DFT results

## SrAg2F11 (space group No. 140)
r2SCAN results
elastic tensor component C11: 74.7 GPa
elastic tensor component C12: 51.4 GPa
elastic tensor component C13: 31.0 GPa
elastic tensor component C33: 52.5 GPa
elastic tensor component C44: 23.0 GPa
elastic tensor component C66: 26.7 GPa